{"compound": "gas-phase electron–InF2(NH2) collision process yielding the InF(NH2)⁺ fragment ion, a neutral F atom and 2 free electrons", "method": "CCSD(T)//ωB97X-D3(BJ)", "remark": "not checked against measurements", "thermodynamic threshold (T = 0 K) [eV]": 12.46}